Simulation summary

Crystal	System	Method	Remark	Result
perovskite CaTiO₃ with 4 Ca replaced by La and 4 Ti by Sc in a supercell of 8 formula units	single SQS, zero stress, space group P1, pseudocubic axes with a ≤ b ≤ c	DFT-LDA	not checked against measurements; the perovskite cell's tilts and polarity may come from its cation order; the cell is polar, so this may be a frozen ferroelectric's response; includes local shifts around the defects	polarization estimated from nominal ionic charges 3.7 μC cm⁻²
freestanding ZrO₂ membrane with (1̄11) faces and 6 cation layers, derived from the monoclinic P21/c polymorph	with 2 H2O taken up on each face, doped with 1 Ti for Zr per 44 Å² cell, dopants in the outermost cation layer	r²SCAN on r²SCAN+rVV10 geometries	not checked against measurements; sensitive to the arrangement of H	change in E_vac(dopant side) − E_vac(far side) due to doping -0.25 eV
bare Re(0001)	ordered monolayer of the thiol C12H26S (R-SH → RS* + ½ H2, R = dodecyl), 3.81 molecules per nm², 1 per cell	rev-vdW-DF2	this kind of calculation missed its lab check	monolayer height, measured from the uncoated surface's highest atom to the molecules' highest atom with H omitted 12.2 angstrom
interstitial O in amorphous In-Ga-Zn oxide (In:Ga:Zn = 1:3:2)	at a site where it rests at charge 0 as a peroxide ion, with O bonded to Ga at 1.94 Å, Ga at 2.12 Å, and O bonded to Zn at 2.02 Å, Ga at 2.16 Å, Zn at 2.19 Å	HSE	a learned potential made the glass; not checked against measurements, and a related check on crystals missed; a single hole may be bound too weakly; one site in one model; a lower form of another sort isn't counted	trap depth E_c − E_t (1−/0) 1.46 eV; trap depth E_c − E_t (2−/1−) 1.99 eV; trap level E_t − E_v (1−/0) 1.33 eV; trap level E_t − E_v (2−/1−) 0.79 eV